Computed values

1. adsorbate-free Co (0001) facet, Cl atom (bonded to 3 Co of the surface) of the adsorbed product of the step TaCl5 → TaCl4* + Cl*, θ = 1.19 nm⁻²: r2SCAN+rVV10 (remark: the product may have lower forms) closest Cl–Co contact distance to the surface 2.34 Å, length of the longest bond from chlorine to surface cobalt 2.38 Å, z − z(top heavy atom of the adsorbate-free surface) 1.9 Å